According to r²SCAN, Ca3WN3 (#176) has an EFG tensor eigenvalue V_zz for N of 4.06 ×10²¹ V/m², a N-site field-gradient asymmetry parameter of 0.73, an abs(C_Q) for N of 2.01 MHz and a highest nuclear quadrupole resonance frequency of nitrogen of 1.87 MHz.